Compound & Symmetry & System & Functional & Surface energy σ [J/m^2] \\
\hline
BaCl$_4$Pd & Pbcn, no. 60 & (010)-oriented surface, 18.6 Å thick layer & HSE06 & 0.2 \\